Calculations on YScCuAg in P4mm, #99 (lattice fixed to that of YScAuAg) with SCAN+rVV10 yield a density of states within about 0.2 eV of the Fermi energy of 0.642 states/eV per atom and an avg. Fermi velocity vF of 4.609 10⁵ m/s.
Calculations on Hf2ZnGa3 in R-3m, #166 with r2SCAN+SOC yield a density of states within about 0.2 eV of the Fermi energy of 0.370 states/eV per atom.
Calculations on delta1-MoN (shear strain of +1.2% between the [11-20] and [0001] directions) with r2SCAN yield a density of states within about 0.2 eV of the Fermi energy of 0.535 states/eV per atom, an avg. Fermi velocity vF of 6.400 10⁵ m/s, a strain energy of 0.508 meV per atom and a shear stress τ of 1.396 GPa.
With SCAN+rVV10, we obtain for ScTiCo4 in F-43m (on the lattice of ScHfCo4) (remark: doubtful) a density of states within about 0.2 eV of the Fermi energy of 0.724 states/eV per atom, an electron spin polarization in an energy window around EF of -11.53 % and a maximum spin magnetic moment on a single atom of 1.294 μ_B.